tetragonal Mg-Ta-Pd compound MgTaPd6 (No. 123) / PBEsol / incompressibility 184 GPa
monoclinic SnGeS2 (No. 8) / PBEsol / incompressibility 49 GPa
rhombohedral InAlO3 (indium aluminum oxide) (No. 155) / PBEsol / incompressibility 201 GPa
rhombohedral CuSn2Sb (copper tin antimonide) (No. 166) / PBEsol / incompressibility 68 GPa
LaPdSi (P-6m2) / HSE06 / incompressibility 95 GPa
tetragonal Ta-Zn-Ga-Al compound TaZnGaAl (No. 119) / HISS / incompressibility 141 GPa
hexagonal Y-Ni-Mn compound YNi3Mn2 (No. 191) / MACE-MPA-0 (machine-learned potential) / incompressibility 126 GPa
cubic Zr-Zn-Co-Al compound ZrZnCoAl (No. 216) / HSE06 / incompressibility 149 GPa
tetragonal MgBePb2As4 (magnesium beryllium lead arsenide) (No. 82) / PET-OMAD-S (machine-learned potential) / incompressibility 49 GPa
ScTaN2O (Ima2) / PBEsol / incompressibility 232 GPa
orthorhombic Zr-Zn-Ga compound Zr2Zn3Ga (No. 25) / PBEsol / incompressibility 121 GPa
rhombohedral Rh-Mg compound RhMg (No. 166) / r2SCAN / incompressibility 130 GPa
Ru2Cu3 (I4/mmm) / PBEsol / incompressibility 225 GPa
ZrRhP (F-43m) / PET-OMat-S+D3(BJ) (machine-learned potential) / incompressibility 170 GPa
orthorhombic Mg2CdZnSe2S2 (No. 38) / PBEsol / incompressibility 57 GPa
cubic Ti-Sn compound Ti3Sn (No. 223) / PBEsol / incompressibility 124 GPa
Ba2OTe (P4/nmm) / PET-OMAD-S (machine-learned potential) / incompressibility 38 GPa
orthorhombic Sc-Zn-Ga-In compound ScZnGaIn (No. 47) / MACE-MPA-0 (machine-learned potential) / incompressibility 70 GPa
rhombohedral MgHgZn3S5 (magnesium mercury zinc sulfide) (No. 160) / PET-MAD-S 1.6 (machine-learned potential) / incompressibility 66 GPa
orthorhombic GaAlBP3 (No. 20) / PBEsol / incompressibility 105 GPa
orthorhombic Ga4AlP5 (gallium aluminum phosphide) (No. 44) / PBEsol / incompressibility 85 GPa
tetragonal BaGa3Si (barium gallium silicide) (No. 107) / PBEsol / incompressibility 60 GPa
trigonal ScGaAl2N4 (scandium gallium aluminum nitride) (No. 156) / PBEsol / incompressibility 179 GPa
monoclinic Ta3NbC2Se4 (No. 8) / rVV10 / incompressibility 68 GPa